Formula, System, Functional, Remark, Result
a-HfO₂ with a surface OH coverage of 6.7 per nm², "reaction SiMe2(nOct)(NMe2) → SiMe2(nOct)* + NMe2* (SiMe2(nOct)(NMe2) = (dimethylamino)dimethyl(octyl)silane), 2.39 nm² of surface per supercell", ωB97M-V//r²SCAN+rVV10, r2SCAN+rVV10 missed its lab check on barriers; one patch of a glass that a learned potential made, TS energy relative to separated reactants -0.46 eV
H-passivated Si(100)-2×1 with each dimer atom bonded to one H, "reaction Hf(MeCp)2Me(OMe) → Hf(MeCp)2(OMe)* + Me* (opening one of the surface's Si-Si bonds; Hf(MeCp)2Me(OMe) = methoxo(methyl)bis(methylcyclopentadienyl)hafnium), 1.18 nm² slab cell, gas phase at 10 Pa", transition-state theory on r²SCAN+rVV10, "this method missed its lab check on sticking probabilities; from a constrained structure, not a true saddle; the product can fall back, so it assumes a further step that takes 1 s; with estimated vibrations", "common logarithm of the net per-site reaction rate in s⁻¹ at 150 °C, competition from other reactions ignored -13.1; common logarithm of the net per-site reaction rate in s⁻¹ at 250 °C, competition from other reactions ignored -11.6; common logarithm of the net per-site reaction rate in s⁻¹ at 350 °C, competition from other reactions ignored -12.1; common logarithm of the net per-site reaction rate in s⁻¹ at 450 °C, competition from other reactions ignored -12.7"
clean TiN (100) facet, "reaction CCTBA → Co2(CO)6* + C6H10* (CCTBA = dicobalt hexacarbonyl tert-butylacetylene) at a full inhibitor layer of aniline (bound by aniline → C6H6N* + ½ H2; 4.5 per nm²), less one molecule per cell,, 1.78 nm² slab cell, gas phase at 10 Pa", transition-state theory on r²SCAN+rVV10, "not checked against measurements; from a constrained structure, not a true saddle; its electronic state is in doubt; the inhibitors move aside, over an unknown barrier; with estimated vibrations", "log10 of the attempt frequency for reaction from the adsorbed state in s⁻¹ at 250 °C 12.9; log10 of the first-order rate constant for reaction of the adsorbed species, in s⁻¹, at 250 °C -36.6"
"bare NiSi(010), in the setting Pnma, whose b is the shortest axis", "reaction MoO2Cl2 → MoOCl2* + O* at a full inhibitor layer of butanethiol (bound by BuSH → C4H9S* + H*; 4.4 per nm²), 1.13 nm² cell", rev-vdW-DF2//r²SCAN+rVV10, not checked against measurements; other bonds change too; the slab has a lower form, adsorbed-product state energy with respect to the isolated reactants -0.90 eV
"Pt (111), bare", "reaction Hf(NMe2)4 → C8H23HfN4* + H* (by C-H scission; Hf(NMe2)4 = tetrakis(dimethylamido)hafnium) at a full inhibitor layer of pyridine (bound by pyridine → C5H4N* + ½ H2; 4.2 per nm²), 1.67 nm² of surface per supercell", r²SCAN+rVV10, "not checked against measurements; a product has no bond to the surface, and might desorb; the inhibitors move aside, over an unknown barrier", adsorbed-product state energy with respect to the isolated reactants 0.74 eV
"SiO₂ (amorphous, dried, strained exposed Si, 1.4 free OH/nm²)", "reaction Ru(EtCp)2 → RuC14H17* + H* (Ru(EtCp)2 = bis(ethylcyclopentadienyl)ruthenium) at a full inhibitor layer of aniline (bound by aniline → C6H6N* + H*; 1.4 per nm²), 1.45 nm² of surface per supercell", ωB97M-V//r²SCAN+rVV10, not checked against measurements; one patch of a glass that a learned potential made; the slab has a lower form, TS energy relative to separated reactants 1.58 eV; activation barrier from the adsorbed state 2.67 eV; adsorbed-product state energy with respect to the isolated reactants 0.30 eV
"amorphous Si₂N₂O surface terminated with 1.7 NH₂, 3.4 OH and 3.4 NH groups per nm²", "reaction O-[C3H9Si]* + Hf(NMe2)4 → O-Hf(NMe2)3* + [C3H9Si]NMe2 (Hf(NMe2)4 = tetrakis(dimethylamido)hafnium) at a full inhibitor layer of (dimethylamino)trimethylsilane (bound by SiMe3(NMe2) + H* → SiC3H9* + C2H7N; 2.5 per nm²), 1.18 nm² of surface per supercell", ωB97M-V//r²SCAN+rVV10, not checked against measurements; its edge-sharing tetrahedra may be unusually reactive; one patch of a glass that a learned potential made; the slab has a lower form, adsorbed-product state energy with respect to the isolated reactants 0.94 eV; net reaction energy with reactants and products at infinite separation -0.36 eV
"Cu (111), bare", "reaction Hf(NMe2)4 → C8H23HfN4* + H* (by C-H scission; Hf(NMe2)4 = tetrakis(dimethylamido)hafnium) at a full inhibitor layer of 1,3-diisopropylimidazol-2-ylidene (bound by IiPr → IiPr*; 1.3 per nm²), less one molecule per cell,, 1.48 nm² slab cell, gas phase at 10 Pa", transition-state theory on r²SCAN+rVV10, not checked against measurements; an unconfirmed saddle; no path to this product was searched; with estimated vibrations, log10 of the reverse rate constant in s⁻¹ at 250 °C 7.2